Hf2Bi intermetallic (space group I4/mmm) was studied in r2SCAN+rVV10, where its magnetic moment equals 0.00 μB per atom.
Within HSEsol, Cs2P4O11 (space group Fmm2) is found to have a volume of 22.9 Å³ per atom.
Within HSE06, bismuth indium oxide (BiInO3) (space group R3c) is found to have a calculated least direct gap of 4.41 eV.
titanium oxide (Ti3O5) (space group C2/m) was studied in r2SCAN+U, where its largest atomic moment equals 0.53 μB and its magnetisation equals 0.00 T.
Within r2SCAN, strontium zirconium oxide (Sr4Zr3O10) (space group Pbca) is found to have a shear modulus of 73 GPa and a Young's modulus of 187 GPa.
Within r2SCAN, Mn8FeGe7N16 (space group P2) is found to have a largest atomic moment of 3.78 μB, a magnetisation of 0.13 T, a size of the spin polarisation at Fermi level of 100 % and a lead of parallel spins over the best other order of -343 meV per magnetic atom.
P-phase NaNbO3 (space group Pbcm) was studied in r2SCAN, where its bulk modulus equals 119 GPa. Experiment gives it a bulk modulus of 157.5 GPa (298 K).
Within r2SCAN, the (110) surface of ScMn4Co8Ga3 (space group Pm-3m) is found to have a surface energy of 1.95 J/m².
Zr8Tc (space group R-3) (spin-orbit: if heavy) was studied in anisotropic Eliashberg theory in r2SCAN, where its superconducting temperature by anisotropic Eliashberg theory in r2SCAN, with any correction for spin-orbit coupling equals 10.8 K.
Within r2SCAN, strontium nickel palladium hydride (Sr2NiPdH6) (space group Fm-3m) is found to have a ratio of the second-greatest to the greatest of the three principal plasma energies of 1, a share of sunlight that a flat surface absorbs of 45 %, a transmittance of daylight through a film 200 nm thick of 1 %, a plasmonic quality −ε1/ε2 at 555 nm of 0.00, a reflectance at 555 nm of 20 % and a contrast of the reflectance between polarisations at 555 nm of 0 points.
Within r2SCAN, MgNiZn (space group Cmcm) is found to have a mean linear thermal expansion at 300 K in the full quasi-harmonic approximation by r2SCAN of 20.5 10⁻⁶/K and a share of the positive part of the expansion at 300 K that modes with a negative Grüneisen parameter cancel, by r2SCAN of 0.00 %.
Within r2SCAN+rVV10, LiSb2Se4 (space group Fd-3m) is found to have a volume of 26.4 Å³ per atom.